Within rev-vdW-DF2, an ordered monolayer of the carboxylic acid C7HF5O2 (R-COOH → RCOO* + ½ H2, R = pentafluorophenyl) on (111) face of bare iridium (molecules packed at 3.93 per nm², 2 to a cell) (remark: this kind of calculation missed its lab check) is found to have a SAM thickness (uncoated surface's top atom to molecules' top atom, H atoms excluded) of 8.3 Å. An ordered monolayer of the carboxylic acid C12H24O3 (R-COOH → RCOO* + H*, R = 11-hydroxyundecyl, H* on a surface anion) on bare wurtzite ZnO(10-10) (molecules packed at 2.98 per nm², 1 to a cell) was studied in rev-vdW-DF2 (remark: this kind of calculation missed its lab check), where its SAM thickness (uncoated surface's top atom to molecules' top atom, H atoms excluded) equals 9.6 Å. An ordered monolayer of the alkyne C12H5F17 (R-C≡CH → RCC* + ½ H2, R = 1H,1H,2H,2H-perfluorodecyl) on (111) face of bare platinum (molecules packed at 3.75 per nm², 1 to a cell) was studied in rev-vdW-DF2 (remark: this kind of calculation missed its lab check), where its SAM thickness (uncoated surface's top atom to molecules' top atom, H atoms excluded) equals 16.0 Å. Within rev-vdW-DF2, an ordered monolayer of the sulfonic acid C10H5F17O3S (R-SO3H → RSO3* + H*, R = 1H,1H,2H,2H-perfluorodecyl, H* on a surface anion) on bare GaN(10-10) (2.03 molecules per nm², 1 per cell) (remark: this kind of calculation missed its lab check) is found to have a SAM thickness (uncoated surface's top atom to molecules' top atom, H atoms excluded) of 10.1 Å.